Computed values

Task: estimate the r²SCAN result for interstitial F in amorphous InGaZnO4 (charge -1, as a fluoride ion, with F bonded to Zn at 2.16 Å, In at 2.24 Å) (remark: a learned potential made the glass).
Answer: maximum harmonic wavenumber ν̃_max of the defect atoms, host held fixed 298 cm^-1 and q_Bader of that F -0.82 e